{"compound": "O-vacancy hopping along the (100) twin boundary in monoclinic ZrO2", "system": "charge state 0", "method": "HSE06 hybrid DFT", "remark": "the same calculation in r2SCAN missed its lab check; not relaxed in its magnetic state", "energy of the defect at the boundary minus that of the same defect in bulk ZrO2 [eV]": 0.03}